Calculated properties

Crystal  Symmetry  System  Theory  Remark  Result
titanium interfacial diffusion at the coincidence-lattice interface of Cu(111) against Si₃N₄(0001) in its β phase  -  near-coincidence 9:1 cell, rotated through 0°, Si₃N₄ layer under -0.3% and -0.3% in-plane strain  DFT (r2SCAN)  this method missed its lab check; an idealized interface; may depend on the cell's width  activation energy difference relative to bulk diffusion, along the easiest direction -0.41 eV; Ea,gb(min) − Ea,bulk + ΔE_seg -1.26 eV
Si(100)-(2×1):Cl with one Cl on each dimer atom  -  etch step (*Si)2(*SiCl)SiCl + Br(g) → Si-Br-Si, with the radical bridging the two atoms whose bond has parted (Br• breaking the Si-Si dimer bond), A = 1.18 nm² per surface cell  HSE06-D3(BJ)//r2SCAN+rVV10  not checked against measurements; without the halogen atom's spin-orbit coupling  ΔE_ads before reaction (negative if bound) -0.22 eV
aluminum nitride  -  calcium atom occupying an aluminum lattice site adjacent to a vacant nitrogen site, charge -1, spin 1/2, about C1 symmetry, nucleus: N with 4 Al at 1.87 to 1.93 Å, 4.84 Å from the atom with the most spin  PBEsol on HSE06 geometries  -  ¹⁴N isotropic hyperfine coupling constant 18.0 MHz; axial part b of the ¹⁴N hyperfine interaction (A∥ = a_iso + 2b) 1.54 MHz; e²Qq/h (¹⁴N) 0.20 MHz; atomic spin population (Voronoi partitioning) 0.040 electrons
reaction CoCp(CO)2* → Co(CO)2* + (Cp)* on Si-terminated CoSi2(111) precovered with 2.0 (Cp) per nm²  -  lateral cell area: 1.49 nm²  harmonic transition-state theory on RPBE//rev-vdW-DF2  the layer rearranges into a higher form than its reference, and a lower one may exist; the search may have missed a lower arrangement of the layer; DFT didn't follow the whole path; may be too fast, as any rise to the separated fragments isn't counted; the reactant is unbound in this method, so this means little  log10 of the forward rate constant in s⁻¹ at 200 °C 2.2; log10 of the forward rate constant in s⁻¹ at 300 °C 4.3; log10 of the forward rate constant in s⁻¹ at 400 °C 5.7
gold  -  diffusion of the Re(Au)-Va(Au) complex, path: the lowest for long-range travel  RPBE  -  migration barrier Em 1.28 eV
gaseous GaCl2(OMe)  -  name: dichloro(methoxo)gallium  binary-encounter-Bethe (BEB) theory on G0W0 levels//ωB97X-D3(BJ)  not checked against measurements  total cross section for ionization by electron impact at 12 eV 0.0838 Å²; total cross section for ionization by electron impact at 15 eV 1.55 Å²; total cross section for ionization by electron impact at 20 eV 4.69 Å²; total cross section for ionization by electron impact at 30 eV 9.04 Å²; total cross section for ionization by electron impact at 50 eV 12.7 Å²; total cross section for ionization by electron impact at 70 eV 13.6 Å²
gaseous Sb(NCO)2  -  name: bis(isocyanato)antimony  ωB97M-V//ωB97X-D3(BJ)  not checked against measurements  adiabatic EA 2.09 eV
am-In₂O₃  -  In atom (bonded to 6 O at 2.06 to 2.34 Å) (the higher in coupling of 2 such), defect-free, melt-quenched sample 6  DFT (r2SCAN)  such values missed their lab check, which had only other elements; a learned potential made the glass  C_Q(¹¹⁵In) 182 MHz; asymmetry parameter η of the electric field gradient tensor 0.65
an O vacancy with 2 N in place of 2 O beside it near the interface of amorphous HfO2 on monolayer WS2  -  1.1 Å into the amorphous HfO2 from interface 1  TASK  one site in one model; a metastable level in HSE06; involves a charge at which two N have bonded as N2 or its anion; a nearby site is lower; a lower state of another sort isn't counted; the defect moves or rebonds away from this site; includes a wider rearrangement of the stack; the same calculation in HSE06 missed its lab check  energy separation from the monolayer WS₂ VBM up to the (+5/+4) transition level 1.47 eV
amorphous ternary oxide containing gallium and zinc in a mole ratio of 1 to 1  -  Zn atom (bonded to 4 O at 1.89 to 2.07 Å), defect-free, melt-quenched sample 6  DFT (r2SCAN)  such values missed their lab check; a learned potential made the glass  QCC C_Q for Zn-67 -23.3 MHz; asymmetry parameter η of the electric field gradient tensor 0.20
Si penetration TS at RuAl(110) (Al/Ru-terminated)  -  1.3 Si per nm², connecting the most stable surface site and the most stable site between 2.15 and 4.3 Å deep  rev-vdW-DF2  the saddle leads to a state with a displaced host atom  ν⊥(Si) (lower of two modes perpendicular to the path, fixed host) 417 cm^-1; larger of the two silicon normal-mode frequencies transverse to the reaction path with the host immobilized 505 cm^-1
indium(III) phosphide  -  interstitial gold atom, charge state +1  DFT-PBEsol  -  interatomic separation r(Au-P) for the 3 P atoms closest to Au 2.50 Å; interatomic separation r(Au-In) for the 3 In atoms closest to Au 2.77 Å; Au–P distance (4th nearest P atom) 3.39 Å
gas-phase dissociative ionization e⁻ + TePh2 → TePh⁺ + Ph + 2 e⁻  -  -  r2SCAN-D4//ωB97X-D3(BJ)  not checked against measurements  thermochemical reaction threshold ΔE(0 K) 10.27 eV
atomic B on the N-terminated ε-TaN(10-11) surface  -  lowest-energy site at a coverage of 1.2 B/nm²  rev-vdW-DF2  this method missed its lab check on pure metals  adsorption energy of B relative to gas-phase BH₃ − 3/2 H₂ (negative = exothermic) -0.51 eV
amorphous ternary oxide containing indium and zinc in a mole ratio of 2 to 1  -  O atom (bonded to 3 In and 1 Zn; 3.99 Å from the defect) at interstitial H (charge -1; as H on metal; nearest metals In at 1.9 Å, In at 1.9 Å, In at 2.5 Å, In at 3.1 Å and In at 3.4 Å)  DFT (r2SCAN)  not checked against measurements; a learned potential made the glass; the structure isn't a minimum in HSE06; usually not the lowest form at this charge; includes a lasting rearrangement of the glass; without the cell's charged background, about 0.2 eV higher per unit of positive charge; with the core hole its sign may differ  O 1s BE shift (initial state only) vs. mean O BE of the defect-free film 0.09 eV; initial-state O 1s core-level shift (CLS) from the same atom's binding energy in the pristine structure 0.00 eV
titanium mononitride  Fm3̄m  type-B close-packed step edge with a triangular microfacet on the Ti-terminated (111) face, (331) vicinal, unreconstructed one-layer step, 6.0 Å wide terraces, PBEsol lowest-energy edge termination at midpoint chemical potentials, least-coordinated Ti having 3 neighbours, Δn(N) = +0.67 per period vs. bulk and terraces, Ti site with 4 neighbours within 2.53 Å  DFT-PBEsol  -  outward relaxation perpendicular to the vicinal surface relative to the bulk-terminated position -0.06 Å; mean bond-length relaxation (d − d_bulk)/d_bulk -2.1 %; εd − EF (occupied states only) -2.94 eV
amorphous ternary oxide containing indium and gallium in a mole ratio of 1 to 1  -  Ga atom (bonded to 5 O; to 4 O without the defect; 2.49 Å from the defect) at interstitial H (charge +1; as a hydroxyl; nearest metals Ga at 2.5 Å, In at 2.6 Å, Ga at 2.6 Å, Ga at 2.7 Å and In at 2.8 Å)  DFT (r2SCAN)  such values missed their lab check; a learned potential made the glass; includes a lasting rearrangement of the glass  nuclear quadrupole coupling constant C_Q of ⁷¹Ga 17.0 MHz; asymmetry parameter η of the electric field gradient tensor 0.86
SiClF₂(ads) → SiClF(ads) + F(ads) on HfSi(210) (Si termination, b < c < a setting)  -  -  r2SCAN+rVV10//rev-vdW-DF2  the same calculation in rev-vdW-DF2 missed its lab check  barrier height from the adsorbed reactant to the transition state 0.42 eV
a-In–Ga–Zn–O with cation ratio In:Ga:Zn = 5:1:6  -  Zn atom (bonded to 5 O; 3.96 Å from the defect) at an O vacancy (charge +2; the missing O was bonded to 2 In and 2 Zn; nearest metals In at 2.2 Å, Zn at 2.5 Å, Zn at 2.5 Å, Zn at 2.9 Å and Zn at 3.2 Å)  LAK on r2SCAN geometries  such values missed their lab check; a learned potential made the glass; includes a lasting rearrangement of the glass  QCC C_Q for Zn-67 -8.6 MHz
interstitial H near the interface of SiO2 on GaN(1-100)  -  4.6 Å into the amorphous SiO2 from interface 1, bonded to 1 O at charge +1, bonded to 1 Si at charge -1, Fermi level at the VBM of GaN, against H2 molecules  HISS  one site in one model; not checked against measurements  formation energy of the defect with charge q = 0 2.27 eV
β-Si3N4  P63/m  Hf on Si's site next to P on Si's site, charge 0, spin 1/2, about C1 symmetry, nucleus: Si with 4 N at 1.66 to 1.74 Å, 3.05 Å from the atom with the most spin  PBEsol on HSE06 geometries  this charge is never the stable one  atomic spin population (Voronoi partitioning) 0.011 electrons
rutile GeO2  P42/mnm  Tc on Ge's site, charge 0, spin 3/2, about D2h symmetry, nucleus: O with 2 Ge at 1.86 Å and 1 Tc at 1.98 Å, 1.98 Å from the atom with the most spin, mean of 2 alike  DD-PBE0 on HSE06 geometries  -  a_iso(¹⁷O) 1.80 MHz; anisotropic part b of the ¹⁷O hyperfine interaction (A∥ = a_iso + 2b) -2.47 MHz; ¹⁷O quadrupolar coupling constant CQ 7.16 MHz; atomic spin population (Voronoi partitioning) 0.072 electrons
the reaction SiHCl3* → SiCl3* + H* on Si-terminated TaSi2(10-12) precovered with 7.9 CH3O per nm²  -  1.53 nm² cell  rev-vdW-DF2  the layer has a lower arrangement that the search missed; the surface itself rearranges; counts from the reactant's rearranged layer; the search may have missed a lower arrangement of the layer; may include a further rebuilding of the surface; the barrier may be too low, as DFT didn't follow the whole path  silicon-hydrogen distance in the activated complex (bond being broken) 1.95 Å; absolute value of the transition-state imaginary frequency, frozen slab 724 cm^-1; Bader charge on the adsorbate in the transition state (net) -0.58 e; ZPE difference between transition state and initial state -0.15 eV
aqueous conversion of [Ta(C5H8NO4)(OH)4(H2O)] (octahedral, singlet, ligand bound by 1 carboxyl O, protonated at amine N) to [Ta(C5H7NO4)(OH)3] (octahedral, singlet, ligand bound by 1 amine N and 2 carboxyl O)  -  balanced by liquid water; ligand, in any protonation state: L-glutamate  r2SCAN-D4/SMD//B3LYP-D4 with no outer waters  not checked against measurements  standard ΔG at 25 °C -17.5 kJ mol⁻¹
rutile TiO₂, clean (110) surface  -  ordered monolayer of the carboxylic acid C5H10O2 (R-COOH → RCOO* + H*, R = butyl, H* on a surface anion), molecules packed at 3.49 per nm², 2 to a cell  rev-vdW-DF2  this kind of calculation missed its lab check; sensitive to the slab's thickness; such tilts were far too large; protons moved, so the layer isn't quite the equation's product  tail tilt ⟨θ⟩ from the surface normal 67.5 °
polar orthorhombic HfO₂ (space group Pca2_1) with 6.25% of the cations replaced by La and 3.12% of the anions replaced by H  -  unstressed, one Hf₃₀La₂O₆₂H₂ special quasi-random structure, single-domain, long axis labelled 1, positive 3 along the polarization relative to the fluorite parent phase  DFT-PBEsol  not checked against measurements  piezoelectric coefficient e33 -1.38 C m⁻²; piezoelectric coefficient e31 -1.57 C m⁻²; piezoelectric coefficient e32 -1.37 C m⁻²; piezoelectric coefficient e15 -0.25 C m⁻²; piezoelectric coefficient e24 0.59 C m⁻²
amorphous ternary oxide containing gallium and zinc in a mole ratio of 2 to 1  -  O atom (bonded to 3 Ga; 3.13 Å from the defect) at interstitial H (charge +1; as a hydroxyl; nearest metals Ga at 2.3 Å, Zn at 2.6 Å, Zn at 2.6 Å, Ga at 3.0 Å and Zn at 3.3 Å)  DFT (r2SCAN)  not checked against measurements; a learned potential made the glass; without the cell's charged background, about 0.2 eV higher per unit of positive charge; with the core hole its sign may differ  O 1s BE shift (initial state only) vs. mean O BE of the defect-free film 0.65 eV; initial-state O 1s core-level shift (CLS) from the same atom's binding energy in the pristine structure 0.06 eV
Cl-terminated Si₀.₅Ge₀.₅(100)-(2×1) (one Cl per dimer atom)  -  recoil ejection of GeCl from the surface, GeCl recoiling as a unit along the outward normal, bound to the surface by 3 Ge–Si bonds, its Ge initially 2.09 Å below the uppermost atom, 1.22 nm² supercell at 0 K  DFT (r2SCAN)  -  mean Ge–Si anchoring bond length, pre-kick 2.42 Å; Ge–Cl distance inside the group before the recoil kick 2.17 Å; pre-recoil total Bader charge of the fragment -0.29 e
reaction Ru(PhEt)(chd)* → Ru(PhEt)* + chd* on Ru(0001) precovered with 3.8 NH per nm²  -  1.59 nm² cell, PhEt: ethylbenzene, chd: 1,3-cyclohexadiene  RPBE//rev-vdW-DF2  the path may rise further; only an estimate, as no saddle converged; the reactant is unbound in this method, so this means little  barrier height from the adsorbed reactant to the transition state 1.62 eV
a-In–Ga–Zn–O with cation ratio In:Ga:Zn = 2:1:3  -  O atom (bonded to 1 In, 1 Ga and 2 Zn; 3.12 Å from the defect) at an O vacancy holding one H (charge -1; as H on metal; the missing O was bonded to 2 In and 2 Zn; nearest metals In at 2.2 Å, In at 2.3 Å, Zn at 2.4 Å, Ga at 2.9 Å and Zn at 3.0 Å)  LAK on r2SCAN geometries  such values missed their lab check; a learned potential made the glass; it may ionize in a larger cell; metals trap two of the electrons, and in HSE06 such forms are almost never as stable as charge +1  C_Q(¹⁷O) 2.97 MHz
BAs  F-43m  in uniaxial strain normal to (100), lateral lattice held  DFT (r2SCAN)  -  deformation energy ΔE at 36% strain in tension 1084.2 meV atom⁻¹; deformation energy ΔE at 39% strain in tension 1213.3 meV atom⁻¹
clean α-Al₂O₃(11̄02) surface  -  etch step (*Cl)2(*O)2AlCl → the surface without it + AlCl3(g) (AlCl3 leaving; once the site has reacted with 3 HCl), 1.22 nm² slab model  r2SCAN+rVV10  the saddle covers only part of the step  transition-state shift in the cell's outward dipole moment, referenced to the surface before the step 0.05 e Å